C6Hf2Ni21 (Fm-3m) by PBE => unit cell dimension a 10.47 Å
HfSn2Se6 (R-3) by HSE06+D3 => unit cell dimension a 6.587 Å, lattice parameter c 19.23 Å, ρ 6.134 g/cm^3, mean distance to the closest neighbouring atom 2.692 Å, shortest bond length from Sn to its first coordination sphere 2.697 Å, longest Sn bond length in the first coordination shell 2.697 Å
CoSc5 (C2/m), -1% biaxial strain in the (001) plane by r²SCAN => unit cell dimension a 10.97 Å, cell parameter along the b axis 3.245 Å, lattice parameter c 7.753 Å, ρ 3.678 g/cm^3, mean distance to the closest neighbouring atom 2.759 Å, shortest bond length from Co to its first coordination sphere 2.594 Å
AuCuNi6 (P2/m) by r²SCAN => unit cell dimension a 4.394 Å, cell parameter along the b axis 2.578 Å, lattice parameter c 8.379 Å, ρ 10.90 g/cm^3, mean distance to the closest neighbouring atom 2.472 Å, β angle of the conventional unit cell 100.6 °
SiSeS (Pbcm), Pbcm order with 33% unlike pairs by HSE06+D3 => unit cell dimension a 10.27 Å, cell parameter along the b axis 5.752 Å, lattice parameter c 5.684 Å, ρ 2.753 g/cm^3, mean distance to the closest neighbouring atom 2.176 Å [measured: SiSeS (phase not stated): density 2.67 g/cm³ (orthorhombic, shock-synthesised, X-ray density)]
AsCuSe4 (C2/m) by PBEsol => unit cell dimension a 11.53 Å, cell parameter along the b axis 3.752 Å, lattice parameter c 6.435 Å, ρ 6.517 g/cm^3, mean distance to the closest neighbouring atom 2.527 Å, β angle of the conventional unit cell 123.7 °
Ca3MgMo4O16 (C2) by r²SCAN => unit cell dimension a 10.07 Å, cell parameter along the b axis 11.51 Å, lattice parameter c 6.997 Å, ρ 4.402 g/cm^3, mean distance to the closest neighbouring atom 1.885 Å, β angle of the conventional unit cell 133.1 °
Cu2GeS2Te2Zn (C2) by HSE06 => unit cell dimension a 12.62 Å, cell parameter along the b axis 5.671 Å, lattice parameter c 5.666 Å, ρ 5.310 g/cm^3, mean distance to the closest neighbouring atom 2.379 Å, β angle of the conventional unit cell 115.6 °